{"compound": "gas-phase reaction In(OMe)3 → In(OMe)2 + OMe", "method": "a collision-limit estimate on ωB97M(2)//PBE0-D3(BJ)", "remark": "not checked against measurements", "log10 of an upper bound on the high-pressure rate constant in s⁻¹ (200 °C)": -12.5, "log10 of an upper bound on the high-pressure rate constant in s⁻¹ (300 °C)": -7.0, "log10 of an upper bound on the high-pressure rate constant in s⁻¹ (400 °C)": -3.2}